{"compound": "low-density amorphous InGaZnO4 (5.24 g/cm³)", "system": "O atom (neighbours Ga at 1.84 Å (which has 4 O), Ga at 1.84 Å (4 O), In at 2.50 Å (5 O); 2.35 Å from the defect) at interstitial H (charge -1; as H on metal; nearest metals In at 1.8 Å, In at 1.9 Å, Zn at 2.6 Å, Ga at 2.8 Å and In at 3.4 Å)", "method": "HSE06 ΔSCF on r2SCAN geometries", "remark": "not checked against measurements; a learned potential made the glass; usually not the lowest form at this charge; includes a lasting rearrangement of the glass; without the cell's charged background, about 0.2 eV higher per unit of positive charge", "O 1s XPS binding energy shift vs. the mean over O atoms in the defect-free film [eV]": -0.14}